DFT results

NaYF4 (space group R-3m), (11-20) surface, 7.9 Å film; DFT (PBE); IP: 7.71 eV
hexagonal diamond silicon (101̄0) (space group P6₃/mmc), 13.3 Å film with H-terminated surfaces; DFT (PBEsol); IP: 4.47 eV
bismuth telluroiodide (space group P3m1), isolated sheet, 3 ML; HSEsol (remark: doubtful); IP: 5.12 eV
In₃NAs₂ (100) (space group Imm2), 8.0-Å-thick slab; DFT (PBEsol); IP: 5.09 eV
YLuO3 (space group P-3m1), (11-20) surface, 3.6 Å film; DFT (PBE); IP: 4.69 eV
c-boron arsenide (110), 10.1-Å-thick slab; PBE0@PBE; IP: 5.85 eV
ordered Hf₀.₅Zr₀.₅O₂ (110) (space group I4₁/a), 3.6-Å-thick slab; DFT (PBEsol); IP: 6.14 eV
ordered Ge₀.₅Si₀.₅O₂ (010) (space group Cmmm), 12.3-Å-thick slab; r2SCAN meta-GGA; IP: 8.14 eV
zinc-blende AlAs (space group F-43m), (110) surface, 14.1 Å film; r2SCAN meta-GGA; IP: 5.61 eV [experimental value: AlAs (F-43m): ionisation energy = 6 eV]
ordered Sb₂Se₂.₅S₀.₅, isolated sheet; PBEsol+D3(BJ); IP: 5.56 eV
alumina, slab model of the (100) surface, film thickness ~12 Å; DFT (PBEsol); IP: 6.96 eV
VNbO₅ (010) (space group Cm), 9.3-Å-thick slab; DFT (PBE); IP: 6.77 eV